formula & space group & theory & remark & mixing energy relative to PtCo$_{2}$Ni$_{2}$Al$_{5}$ and PtCo$_{2}$Ir$_{2}$Al$_{5}$ in the R3m structure [meV per atom] \\
\hline
Pt$_{2}$Co$_{4}$Ni$_{3}$IrAl$_{10}$ & Cm & MACE-MPA-0 (machine-learned potential) & doubtful & 4.887 \\